Simulation summary

Calculations on a (001)-oriented surface of YO(OH) (#11) with r²SCAN yield an ionization energy of 4.9 eV.